According to rev-vdW-DF2, the sublimation Ga2(C3H7S)6(s) → Ga2(C3H7S)6(g) (C3H7S has SMILES CC(C)[S-]) (molecular crystal, space group P-1, 1 formula unit per primitive cell, hypothetical packing copied from the Al analogue, an ordered model of a disordered crystal) (remark: this method missed its lab check on differences between like compounds) has a zero-point energy contribution to the sublimation enthalpy of -3.6 kJ mol⁻¹. According to rev-vdW-DF2, the sublimation 1/2 In2(C5H10N)2(Me)4(s) → InC7H16N(g) (C5H10N has SMILES [NH-]C1CCCC1) (molecular crystal, space group P21, hypothetical packing copied from the Al analogue) (remark: this method missed its lab check on differences between like compounds; the real compound may be bridged, and far less volatile) has a zero-point energy contribution to the sublimation enthalpy of -6.4 kJ mol⁻¹.